DFT results

[GW (G₀W₀@HSE06)] In₂Al₃NP₄ (R3m): calculated energy gap = 0.7 eV
[r2SCAN meta-GGA] Cr₈Co (I4/mmm), uniaxially strained by +2.4% along [100] (remark: doubtful): N(E) within ~0.2 eV of EF = 0.778 states/eV per atom, spin polarization near the Fermi level = 17.17 %, largest local magnetic moment (spin contribution) = 1.730 μ_B, energy relative to the unstrained structure = 6.258 meV per atom, uniaxial stress (+ tensile, − compressive) = 7.179 GPa
[SevenNet-l3i5 (machine-learned potential)] Ta₃MoCo₂Cu₂ (P4mm): elastic stiffness c44 = 73.15 GPa, νH = 0.405, polycrystalline longitudinal elastic wave velocity vl = 4.368 km/s, aggregate shear-wave velocity VS = 1.744 km/s, ΘD (elastic) = 242.7 K
[MN15-L] Ba₂RhPdSn₄ (Amm2), +3% biaxial strain parallel to (100) (remark: doubtful: the k-mesh, or the interpolation on it, may be too coarse): N(E) within ~0.2 eV of EF = 0.475 states/eV per atom